Simulation summary

At the r2SCAN+rVV10 level, L10 CoFe in P4/mmm shows a mean density of states in a window of roughly ±0.4 eV centred on EF of 0.997 states/eV per atom, a spin polarization P close to the Fermi level of -21.22 % and a max. atomic spin moment ms of 2.996 μB. Measurements on Fe0.5Co0.5 (B2, Pm-3m) find an ordered moment of 3 μB (for Fe, ordered alloy, approximate value, polarised neutron diffraction). At the PBEsol+DMFT level, CrGaS3 in Cmc21 shows a maximum PM-phase persistent d-shell moment of 3.120 μB and a highest instantaneous on-site magnetic moment of the d electrons of 3.325 μB.